When Cl at the Σ7 (21-30)[0001] symmetric tilt grain boundary in hcp Ru (1.64 solute atoms per nm²) is calculated with DFT (PBEsol) (remark: the same calculation in r2SCAN missed its lab check), the strongest-binding-site segregation energy, relative to the most stable site in bulk Ru (negative if bound) is -2.10 eV.